Calculated properties

[LDA] monoclinic Al3As8B5 (space group Cm): avg. 1NN shell distance (As site) = 2.080 Å
[PBEsol] As2S3Sc2SeTe2, two-dimensional (2D) nanosheet, lattice parameters set to Sc2Sb2SeS3Te2 values (remark: doubtful: the result may have an error that comes from the set-up or the analysis): avg. 1NN shell distance (As site) = 2.763 Å
[r2SCAN] monoclinic As3B2Ga4N3 (space group Cm): avg. 1NN shell distance (As site) = 2.749 Å
[rVV10] monoclinic AlAs4B3 (space group C2/m): avg. 1NN shell distance (As site) = 2.019 Å